Relaxed structures from a DFT study of an O dangling bond (backed by two Al) near the interface of amorphous Al2O3 on monolayer MoS2

They can include metastable forms and reference structures, such as a clean host or a free molecule. Learned potentials proposed many of the starting structures, and made any amorphous part.

A reaction's end (Al60H8Mo16O94S32), relaxed in HSE06+D3(BJ):
210
Lattice="12.6898 0 0 0 10.9897 0 0 0 19.6064" pbc="T T T"
S 0.581 7.159 1.55
S 0.554 1.677 1.638
S 3.748 1.669 1.571
S 6.916 1.67 1.574
S 10.089 1.668 1.578
S 2.155 4.408 1.594
S 5.328 4.41 1.574
S 8.503 4.414 1.57
S 11.688 4.413 1.569
S 3.755 7.153 1.566
S 6.916 7.158 1.576
S 10.083 7.169 1.566
S 2.178 9.901 1.571
S 5.334 9.908 1.572
S 8.505 9.911 1.572
S 11.654 9.908 1.578
Mo 2.167 0.748 3.109
Mo 11.665 0.742 3.124
Mo 5.331 0.751 3.111
Mo 8.5 0.752 3.111
Mo 0.571 3.515 3.143
Mo 3.746 3.495 3.119
Mo 6.917 3.5 3.114
Mo 10.095 3.508 3.109
Mo 2.163 6.249 3.104
Mo 5.331 6.237 3.114
Mo 8.507 6.243 3.107
Mo 11.681 6.253 3.091
Mo 0.567 8.988 3.086
Mo 3.758 8.98 3.109
Mo 6.922 8.995 3.11
Mo 10.086 8.995 3.119
S 3.746 1.658 4.644
S 10.086 1.675 4.643
S 11.671 4.45 4.637
S 0.574 7.166 4.633
S 6.921 7.161 4.645
S 10.097 7.159 4.639
S 2.152 9.885 4.606
S 5.335 9.908 4.649
S 11.682 9.897 4.649
S 0.57 1.661 4.658
S 6.915 1.668 4.652
S 2.167 4.432 4.661
S 5.331 4.408 4.655
S 8.508 4.414 4.651
S 3.746 7.153 4.651
S 8.502 9.912 4.655
H 1.925 10.648 6.59
H 8.251 7.029 6.773
H 8.951 2.047 7.067
H 3.165 2.324 7.331
O 11.345 3.509 7.324
O 2.2 2.63 7.37
O 2.201 10.905 7.477
O 11.62 6.563 7.685
O 8.464 6.901 7.705
O 10.513 9.129 7.661
O 12.283 0.647 7.839
O 9.368 1.67 7.842
O 4.668 2.049 7.79
O 0.699 8.889 7.87
O 6.587 4.569 8.006
Al 11.164 2.025 8.139
O 3.807 4.795 8.114
Al 11.978 4.876 8.121
O 1.038 5.339 8.066
Al 1.276 1.323 8.241
Al 10.196 7.53 8.169
Al 11.949 9.87 8.224
Al 0.722 7.137 8.3
O 2.676 7.579 8.322
Al 5.201 3.614 8.41
O 4.482 9.911 8.425
Al 2.159 4.052 8.482
Al 2.45 9.378 8.478
Al 7.066 6.085 8.598
O 5.556 7.144 8.58
Al 5.101 0.623 8.703
Al 3.901 6.419 8.773
O 6.77 1.101 9.134
O 0.473 2.78 9.219
Al 8.49 1.428 9.389
Al 5.446 8.738 9.357
O 2.303 1.103 9.674
O 10.817 1.938 9.898
O 11.544 4.811 9.85
O 10.068 7.174 9.867
O 0.185 7.307 10.005
O 11.974 9.912 10.011
O 9.308 0.057 10.13
O 5.221 3.403 10.201
O 2.606 3.766 10.164
O 6.804 9.383 10.208
O 2.099 9.652 10.245
O 7.548 6.197 10.297
O 4.806 0.548 10.509
O 3.652 6.174 10.531
O 7.989 2.594 10.629
Al 1.593 2.401 10.657
Al 11.769 3.249 10.661
Al 11.486 6.377 10.734
Al 11.168 0.31 10.785
Al 3.073 0.142 10.95
Al 6.172 1.937 10.855
O 4.582 8.582 10.879
Al 0.519 8.841 10.906
Al 8.163 10.118 11.029
Al 3.965 4.468 11.111
Al 8.898 7.125 11.273
O 0.076 0.981 11.377
Al 3.357 7.575 11.632
O 9.113 8.831 11.726
Al 5.574 9.983 11.711
O 0.476 3.27 11.834
Al 6.811 5.622 11.78
O 7.018 0.205 11.96
O 10.54 3.518 12.016
O 2.57 1.68 12.14
Al 8.821 3.13 12.053
O 10.195 6.216 12.083
O 1.691 7.932 12.138
O 5.293 4.986 12.284
O 12.519 5.704 12.251
O 11.986 8.428 12.32
O 3.854 10.353 12.415
O 10.588 10.851 12.463
O 5.852 2.307 12.612
O 2.838 4.406 12.644
O 7.698 4.334 12.665
O 7.723 6.809 12.714
Al 0.716 1.561 12.904
Al 10.443 9.132 12.916
Al 0.968 4.442 13.097
Al 10.928 4.929 13.072
Al 0.384 7.175 13.13
O 6.167 9.059 13.141
O 8.802 1.813 13.193
O 3.96 7.159 13.307
Al 7.059 1.277 13.589
Al 3.174 2.73 13.609
Al 10.304 1.062 13.69
Al 6.069 3.841 13.675
O 1.375 0.05 13.771
Al 3.11 10.852 13.864
Al 3.344 5.622 14.002
O 11.978 1.559 14.075
O 1.45 2.868 14.13
Al 8.123 5.743 14.07
O 1.501 5.903 14.137
Al 4.876 8.437 14.127
O 12.157 4.342 14.304
O 9.639 4.794 14.304
O 9.351 8.82 14.343
O 4.322 3.906 14.462
O 3.716 1.321 14.634
O 11.988 7.126 14.681
Al 7.459 9.189 14.687
O 6.863 2.642 14.798
O 6.569 5.278 14.778
O 6.916 10.941 14.764
O 3.64 9.529 14.918
O 11.685 9.761 14.949
Al 0.247 10.945 15.1
O 9.8 0.456 15.213
Al 12.578 2.821 15.383
O 6.011 8.27 15.441
Al 0.053 5.626 15.654
O 8.512 6.596 15.661
O 3.606 5.877 15.79
Al 10.198 7.023 15.792
Al 9.97 9.77 15.902
Al 9.906 4.308 16.02
Al 12.503 8.394 15.986
O 10.788 2.79 16.239
Al 4.413 4.356 16.22
O 1.138 9.618 16.154
O 0.48 1.284 16.263
Al 4.066 1.461 16.38
O 8.209 9.655 16.392
O 0.678 4.106 16.459
Al 7.1 5.53 16.55
O 11.025 5.596 16.45
Al 2.861 9.548 16.498
Al 7.032 0.043 16.598
Al 7.004 2.776 16.56
O 0.93 7.008 16.587
Al 9.818 1.381 16.681
O 10.829 8.343 16.734
O 5.719 1.345 16.849
O 3.356 3.04 16.794
O 8.328 4.146 16.754
O 5.902 4.121 17.016
O 8.132 1.454 17.127
Al 2.609 6.64 17.088
Al 5.565 8.098 17.13
O 3.005 0.226 17.164
O 3.629 8.151 17.28
O 10.515 10.965 17.539
Al 1.973 3.841 17.599
O 6.342 6.686 17.616
O 5.924 9.805 17.647
Al 1.365 0.801 17.691
O 2.596 5.318 18.182
H 5.417 10.229 18.342
H 10.098 10.642 18.34
O 1.553 2.386 18.547
H 12.377 10.545 18.568
O 0.6 10.736 18.79
H 1.079 2.376 19.394

A reaction's end (Al60H8Mo16O94S32), relaxed in HSE06+D3(BJ):
210
Lattice="12.6898 0 0 0 10.9897 0 0 0 19.6064" pbc="T T T"
S 3.529 1.785 1.529
S 6.691 1.786 1.522
S 9.864 1.783 1.529
S 5.101 4.528 1.526
S 8.277 4.529 1.52
S 11.461 4.526 1.526
S 0.354 7.276 1.508
S 3.526 7.271 1.524
S 6.688 7.276 1.529
S 9.861 7.287 1.52
S 1.95 10.02 1.527
S 5.111 10.022 1.526
S 8.278 10.025 1.524
S 11.434 10.027 1.525
S 0.325 1.795 1.587
S 1.923 4.522 1.553
Mo 11.456 6.366 3.048
Mo 0.338 9.108 3.043
Mo 1.941 0.868 3.063
Mo 5.11 0.867 3.062
Mo 8.273 0.867 3.06
Mo 11.44 0.857 3.077
Mo 0.342 3.628 3.102
Mo 3.521 3.612 3.073
Mo 6.691 3.615 3.063
Mo 9.866 3.623 3.063
Mo 1.937 6.364 3.061
Mo 5.106 6.354 3.068
Mo 8.278 6.359 3.056
Mo 3.531 9.099 3.065
Mo 6.698 9.109 3.067
Mo 9.863 9.116 3.07
S 0.347 1.776 4.615
S 3.528 1.774 4.595
S 6.691 1.784 4.602
S 9.854 1.79 4.596
S 1.941 4.544 4.619
S 5.108 4.524 4.608
S 8.278 4.531 4.6
S 11.438 4.562 4.598
S 0.347 7.282 4.588
S 3.52 7.271 4.606
S 6.696 7.274 4.602
S 9.87 7.277 4.589
S 1.924 10.009 4.561
S 5.11 10.026 4.603
S 8.278 10.029 4.607
S 11.455 10.016 4.604
H 2.008 10.61 6.596
H 8.373 6.934 6.758
H 9.09 1.884 7.039
H 3.231 2.292 7.329
O 11.432 3.473 7.329
O 2.269 2.595 7.382
O 2.302 10.864 7.481
O 11.691 6.541 7.693
O 8.545 6.853 7.704
O 10.593 9.107 7.67
O 4.745 2 7.797
O 12.381 0.609 7.852
O 9.486 1.604 7.866
O 0.785 8.858 7.881
O 6.647 4.531 8.005
O 3.87 4.749 8.13
Al 12.045 4.853 8.117
O 1.107 5.307 8.08
Al 11.277 1.995 8.167
Al 10.267 7.51 8.174
Al 12.034 9.837 8.234
Al 1.369 1.275 8.251
Al 0.803 7.106 8.31
O 2.756 7.538 8.338
Al 5.267 3.57 8.412
O 4.566 9.86 8.448
Al 2.219 4.012 8.501
Al 2.543 9.34 8.487
Al 7.141 6.041 8.594
O 5.634 7.102 8.598
Al 5.18 0.576 8.71
Al 3.979 6.375 8.782
O 6.854 1.033 9.14
O 0.538 2.738 9.23
Al 8.572 1.375 9.393
Al 5.535 8.693 9.383
O 2.382 1.067 9.693
O 11.609 4.794 9.85
O 10.904 1.901 9.928
O 10.134 7.175 9.877
O 0.265 7.281 10.012
O 12.058 9.877 10.022
O 9.392 0.021 10.174
O 5.287 3.355 10.204
O 2.663 3.72 10.184
O 6.9 9.32 10.237
O 7.633 6.142 10.293
O 2.191 9.619 10.254
O 4.886 0.507 10.521
O 3.736 6.127 10.541
O 8.053 2.558 10.614
Al 1.647 2.349 10.678
Al 11.834 3.238 10.667
Al 11.56 6.365 10.73
Al 11.256 0.267 10.814
Al 6.24 1.893 10.859
O 4.676 8.539 10.911
Al 0.617 8.815 10.908
Al 3.157 0.107 10.971
Al 4.03 4.416 11.12
Al 8.242 10.079 11.061
Al 8.96 7.096 11.282
O 0.172 0.924 11.402
Al 3.454 7.52 11.648
O 0.53 3.23 11.846
Al 6.878 5.564 11.767
O 9.173 8.796 11.796
Al 5.656 9.929 11.753
O 7.09 0.145 11.991
Al 8.885 3.096 12.034
O 10.597 3.514 12.013
O 10.286 6.222 12.085
O 1.794 7.894 12.136
O 2.64 1.636 12.168
O 5.364 4.93 12.285
O 12.601 5.678 12.253
O 12.102 8.403 12.328
O 3.938 10.319 12.445
O 10.691 10.783 12.502
O 5.934 2.256 12.618
O 7.771 4.293 12.675
O 2.906 4.367 12.656
O 7.774 6.764 12.703
Al 0.783 1.51 12.936
Al 10.552 9.054 12.923
Al 1.038 4.406 13.105
Al 11.002 4.915 13.06
Al 0.497 7.142 13.124
O 8.878 1.773 13.155
O 6.247 8.996 13.19
O 4.039 7.111 13.33
Al 7.147 1.231 13.605
Al 3.232 2.686 13.637
Al 10.368 1.026 13.695
Al 6.132 3.787 13.68
O 1.435 0.001 13.808
Al 3.176 10.813 13.894
Al 3.419 5.573 14.021
O 12.043 1.518 14.102
O 1.508 2.843 14.14
Al 8.143 5.708 14.072
O 1.58 5.871 14.148
Al 4.937 8.388 14.166
O 12.222 4.33 14.306
O 9.72 4.863 14.301
O 9.645 8.557 14.427
O 4.385 3.86 14.475
O 3.767 1.283 14.678
O 12.122 7.156 14.687
Al 7.486 9.128 14.749
O 6.948 2.602 14.8
O 6.602 5.231 14.782
O 6.986 10.889 14.783
O 3.73 9.502 14.954
O 11.782 9.728 15.123
O 9.788 0.436 15.175
Al 0.33 10.938 15.17
Al 12.637 2.807 15.402
Al 10.213 7.07 15.491
O 6.058 8.221 15.491
Al 0.112 5.614 15.66
O 8.516 6.586 15.652
O 3.686 5.838 15.81
Al 9.988 4.324 16.022
Al -0.001 8.367 15.994
Al 10.111 9.884 16.068
O 10.863 2.796 16.226
Al 4.499 4.315 16.234
O 1.281 9.593 16.183
O 0.622 1.306 16.263
Al 4.137 1.427 16.428
O 11.06 5.679 16.374
O 8.313 9.582 16.355
O 0.735 4.106 16.475
Al 7.149 0.021 16.617
Al 7.103 2.741 16.564
Al 7.172 5.504 16.557
O 1.021 6.979 16.622
Al 2.988 9.539 16.554
Al 9.956 1.323 16.723
O 8.409 4.137 16.742
O 3.431 3.014 16.822
O 10.927 8.23 16.813
O 5.803 1.304 16.859
O 5.989 4.079 17.026
O 8.23 1.431 17.119
Al 2.708 6.606 17.116
O 3.075 0.205 17.248
Al 5.651 8.059 17.189
O 3.725 8.118 17.325
O 10.664 10.92 17.453
Al 2.038 3.815 17.61
Al 1.4 0.781 17.739
O 6.422 6.64 17.654
H 10.761 7.957 17.72
O 6.047 9.767 17.681
O 2.671 5.286 18.205
H 5.588 10.189 18.412
H 12.168 10.787 18.37
O 1.608 2.378 18.58
O 0.406 10.792 18.712
H 1.031 2.404 19.36
